First-principles data

DFT-r2SCAN predicts that an O vacancy holding one H (charge 0; as H on metal; the missing O was bonded to 1 In and 2 Ga; nearest metals Ga at 1.7 Å, In at 2.2 Å, Ga at 2.9 Å, Ga at 3.2 Å and Ga at 3.6 Å) in amorphous In-Ga-Zn oxide (In:Ga:Zn = 1:4:1) (remark: not checked against measurements; a learned potential made the glass; it may ionize in a larger cell; this form is never the stable one in HSE06) has a standard deviation of the full EPR spectrum due to In, Ga and H hyperfine splittings of 125.4 mT, an overall ESR hyperfine broadening from In, Ga and H nuclei (standard deviation σ, single dominant nucleus excluded) of 17.9 mT and a participation ratio P of the spin distribution (~170-atom cell, whole cell = 1) of 0.033.

LAK on r²SCAN geometries gives an O vacancy holding one H (charge 0; as H on metal; the missing O was bonded to 3 In; nearest metals In at 2.0 Å, In at 2.0 Å, In at 2.3 Å, Zn at 2.8 Å and Zn at 3.0 Å) in a-InGaZnO (In:Ga:Zn = 4:2:3) (remark: not checked against measurements; a learned potential made the glass; it may ionize in a larger cell; this form is never the stable one in HSE06) a standard deviation of the full EPR spectrum due to In, Ga and H hyperfine splittings of 31.6 mT, an overall ESR hyperfine broadening from In, Ga and H nuclei (standard deviation σ, single dominant nucleus excluded) of 20.2 mT and a participation ratio P of the spin distribution (~170-atom cell, whole cell = 1) of 0.048.

HSE06 on r²SCAN geometries gives an O vacancy holding one H (charge 0; as H on metal; the missing O was bonded to 1 In and 2 Zn; nearest metals Zn at 1.8 Å, Zn at 1.9 Å, In at 2.7 Å, Zn at 3.2 Å and Zn at 3.7 Å) in amorphous In-Zn oxide (In:Zn = 1:1) (remark: not checked against measurements; a learned potential made the glass; this form is never the stable one in HSE06) a standard deviation of the full EPR spectrum due to In, Ga and H hyperfine splittings of 5.1 mT, an overall ESR hyperfine broadening from In, Ga and H nuclei (standard deviation σ, single dominant nucleus excluded) of 2.5 mT and a participation ratio P of the spin distribution (~160-atom cell, whole cell = 1) of 0.036.

DFT-r2SCAN gives an O vacancy (charge +1) in amorphous-phase Ga2O3 (remark: not checked against measurements; a learned potential made the glass; such forms are almost never the stable ones; some sites may ionize in a larger cell; some sites aren't minima in HSE06) a standard deviation of the full EPR spectrum due to In, Ga and H hyperfine coupling, averaged over 36 sites of 108.9 mT, a minimum standard deviation of the full EPR spectrum due to In, Ga and H hyperfine coupling among 36 sites of 51.0 mT, a second-moment width √M2 of the whole EPR spectrum from In, Ga and H hyperfine couplings (highest of 36 sites) of 208.1 mT and a spread in overall ESR rms width from combined In, Ga and H hfs (1σ over 36 sites) of 38.5 mT.

LAK on r²SCAN geometries gives an O vacancy holding one H (charge 0; as H on metal; the missing O was bonded to 1 Ga and 3 Zn; nearest metals Ga at 2.0 Å, Zn at 2.0 Å, Zn at 2.5 Å, Zn at 2.5 Å and Zn at 2.8 Å) in non-crystalline Ga-Zn oxide of metal composition Ga:Zn = 1:2 (remark: not checked against measurements; a learned potential made the glass; this form is never the stable one in HSE06) a standard deviation of the full EPR spectrum due to In, Ga and H hyperfine splittings of 1.8 mT, an overall ESR hyperfine broadening from In, Ga and H nuclei (standard deviation σ, single dominant nucleus excluded) of 0.9 mT and a participation ratio P of the spin distribution (~160-atom cell, whole cell = 1) of 0.042.

HSE06 on r²SCAN geometries predicts that an O vacancy with one H 2.5 Å away (charge 0; as H on metal; the missing O was bonded to 1 Ga and 2 Zn; the metals nearest to the vacant site are Ga at 1.7 Å, Zn at 1.8 Å, Zn at 2.2 Å, Ga at 3.5 Å and Zn at 3.6 Å) in low-density amorphous structure of InGaZnO4 at 5.24 grams per cubic centimetre (remark: not checked against measurements; a learned potential made the glass; this form is never the stable one in HSE06) has a standard deviation of the full EPR spectrum due to In, Ga and H hyperfine splittings of 43.1 mT, an overall ESR hyperfine broadening from In, Ga and H nuclei (standard deviation σ, single dominant nucleus excluded) of 5.2 mT and a participation ratio P of the spin distribution (~170-atom cell, whole cell = 1) of 0.041.

HSE06 on r²SCAN geometries gives an O vacancy holding one H (charge 0; with one electron trapped on metals) in non-crystalline In-Zn oxide of metal composition In:Zn = 5:1 (remark: not checked against measurements; a learned potential made the glass; such forms are almost never the stable ones; most sites may ionize in a larger cell; some sites ionize in HSE06; some sites have a separate and much higher structure than the next lower charge's) a standard deviation of the full EPR spectrum due to In, Ga and H hyperfine coupling, averaged over 7 sites of 322.1 mT, a minimum standard deviation of the full EPR spectrum due to In, Ga and H hyperfine coupling among 7 sites of 178.4 mT, a second-moment width √M2 of the whole EPR spectrum from In, Ga and H hyperfine couplings (highest of 7 sites) of 454.3 mT and a spread in overall ESR rms width from combined In, Ga and H hfs (1σ over 7 sites) of 103.5 mT.

LAK on r²SCAN geometries gives an O vacancy holding one H (charge 0; as H on metal; the missing O was bonded to 3 In and 1 Ga; nearest metals Ga at 1.7 Å, In at 2.2 Å, In at 2.7 Å, In at 2.8 Å and Ga at 3.5 Å) in non-crystalline In-Ga oxide of metal composition In:Ga = 1:1 (remark: not checked against measurements; a learned potential made the glass; this form is never the stable one in HSE06) a standard deviation of the full EPR spectrum due to In, Ga and H hyperfine splittings of 114.1 mT, an overall ESR hyperfine broadening from In, Ga and H nuclei (standard deviation σ, single dominant nucleus excluded) of 65.2 mT and a participation ratio P of the spin distribution (~180-atom cell, whole cell = 1) of 0.034.

DFT-r2SCAN gives an O vacancy (charge +1; the missing O was bonded to 2 Ga and 1 Zn; nearest metals Ga at 1.8 Å, Zn at 1.9 Å, Ga at 2.2 Å, Ga at 2.7 Å and Zn at 3.3 Å) in non-crystalline Ga-Zn oxide of metal composition Ga:Zn = 2:1 (remark: not checked against measurements; a learned potential made the glass; this form is never the stable one in HSE06) a standard deviation of the full EPR spectrum due to In, Ga and H hyperfine splittings of 87.8 mT, an overall ESR hyperfine broadening from In, Ga and H nuclei (standard deviation σ, single dominant nucleus excluded) of 5.4 mT and a participation ratio P of the spin distribution (~170-atom cell, whole cell = 1) of 0.036.

DFT-r2SCAN gives an O vacancy holding one H (charge 0; as H on metal; the missing O was bonded to 2 Ga and 1 Zn; nearest metals Ga at 1.7 Å, Ga at 1.9 Å, Zn at 2.6 Å, Ga at 3.0 Å and Ga at 3.2 Å) in amorphous In-Ga-Zn oxide (In:Ga:Zn = 1:2:1) (remark: not checked against measurements; a learned potential made the glass; it may ionize in a larger cell; this form is never the stable one in HSE06) a standard deviation of the full EPR spectrum due to In, Ga and H hyperfine splittings of 142.5 mT, an overall ESR hyperfine broadening from In, Ga and H nuclei (standard deviation σ, single dominant nucleus excluded) of 33.3 mT and a participation ratio P of the spin distribution (~170-atom cell, whole cell = 1) of 0.034.

HSE06 on r²SCAN geometries gives an O vacancy holding one H (charge 0; with one electron trapped on metals) in a-InGaZnO (In:Ga:Zn = 1:3:6) (remark: not checked against measurements; a learned potential made the glass; such forms are almost never the stable ones; some sites may ionize in a larger cell) a standard deviation of the full EPR spectrum due to In, Ga and H hyperfine coupling, averaged over 28 sites of 140.9 mT, a minimum standard deviation of the full EPR spectrum due to In, Ga and H hyperfine coupling among 28 sites of 2.7 mT, a second-moment width √M2 of the whole EPR spectrum from In, Ga and H hyperfine couplings (highest of 28 sites) of 719.4 mT and a spread in overall ESR rms width from combined In, Ga and H hfs (1σ over 28 sites) of 198.3 mT.

DFT-r2SCAN gives an O vacancy holding one H (charge 0; as H on metal; the missing O was bonded to 3 In; nearest metals In at 2.1 Å, In at 2.2 Å, In at 2.8 Å, In at 3.5 Å and Zn at 3.6 Å) in non-crystalline In-Zn oxide of metal composition In:Zn = 1:5 (remark: not checked against measurements; a learned potential made the glass; it may ionize in a larger cell; this form is never the stable one in HSE06) a standard deviation of the full EPR spectrum due to In, Ga and H hyperfine splittings of 640.2 mT, an overall ESR hyperfine broadening from In, Ga and H nuclei (standard deviation σ, single dominant nucleus excluded) of 5.8 mT and a participation ratio P of the spin distribution (~150-atom cell, whole cell = 1) of 0.033.

HSE06 on r²SCAN geometries predicts that an O vacancy holding one H (charge 0; as H on metal; the missing O was bonded to 2 Ga and 1 Zn; nearest metals Ga at 2.0 Å, Zn at 2.0 Å, Ga at 2.1 Å, Ga at 3.4 Å and Zn at 3.9 Å) in a-InGaZnO (In:Ga:Zn = 1:3:2) (remark: not checked against measurements; a learned potential made the glass; this form is never the stable one in HSE06) has a standard deviation of the full EPR spectrum due to In, Ga and H hyperfine splittings of 160.5 mT, an overall ESR hyperfine broadening from In, Ga and H nuclei (standard deviation σ, single dominant nucleus excluded) of 18.7 mT and a participation ratio P of the spin distribution (~170-atom cell, whole cell = 1) of 0.016.

DFT-r2SCAN predicts that an O vacancy holding one H (charge 0; as H on metal; the missing O was bonded to 2 Ga and 2 Zn; nearest metals Zn at 1.8 Å, Ga at 1.9 Å, Ga at 2.0 Å, Zn at 2.2 Å and Ga at 3.3 Å) in non-crystalline Ga-Zn oxide of metal composition Ga:Zn = 5:1 (remark: not checked against measurements; a learned potential made the glass; it may ionize in a larger cell; this form is never the stable one in HSE06) has a standard deviation of the full EPR spectrum due to In, Ga and H hyperfine splittings of 156.6 mT, an overall ESR hyperfine broadening from In, Ga and H nuclei (standard deviation σ, single dominant nucleus excluded) of 12.7 mT and a participation ratio P of the spin distribution (~170-atom cell, whole cell = 1) of 0.024.

DFT-r2SCAN predicts that an O vacancy (charge +1; the missing O was bonded to 1 In and 2 Ga; nearest metals In at 2.1 Å, Ga at 2.2 Å, Ga at 2.4 Å, Ga at 2.8 Å and Ga at 2.8 Å) in non-crystalline In-Ga oxide of metal composition In:Ga = 1:5 (remark: not checked against measurements; a learned potential made the glass; this form is never the stable one in HSE06) has a standard deviation of the full EPR spectrum due to In, Ga and H hyperfine splittings of 690.6 mT, an overall ESR hyperfine broadening from In, Ga and H nuclei (standard deviation σ, single dominant nucleus excluded) of 8.0 mT and a participation ratio P of the spin distribution (~180-atom cell, whole cell = 1) of 0.023.